Computed values

[HSE06] AgInCr4Se8 (F-43m): electronic permittivity = 9.52, refractive index = 3.09, birefringence = 0.000, reflectance below the gap = 0.261, electronic polarisability = 55.3 Å³ per formula unit